First-principles data

compound; symmetry; case; method; remark; result
HgZnTe₂; P4̄m2; uniaxially strained by -2.25% along [110]; DFT (PBE); without LO-TO splitting; maximum zone-center phonon frequency (no LO-TO splitting) 162 cm^-1
BiNiO₃; R3c; +4.5% isotropic strain within the (112̄0) plane; SevenNet-l3i5 (machine-learned potential); -; cell volume per atom 13.4 A^3/atom